Calculated properties

fcc Ag (111), 7.2 Å thin film
functional: PBEsol
remark: doubtful: it includes the strain energy of another functional's geometry
surface energy γ: 1.04 J/m^2
measured: Ag (Fm-3m): mean surface energy = 1.14 J/m²

Nb2MoCN2 (P-6m2), (11-20) surface, 4.4 Å film
functional: r2SCAN
remark: doubtful: it includes the strain energy of another functional's geometry
surface energy γ: 2.88 J/m^2

CSi5 (100) (Imm2), 5.3 Å thin film
functional: MACE-MPA-0 (machine-learned potential)
surface energy γ: 1.10 J/m^2

AlN2Sc (110) (P4/mmm), 17.2 Å thin film
functional: SevenNet-l3i5 (machine-learned potential)
surface energy γ: 0.83 J/m^2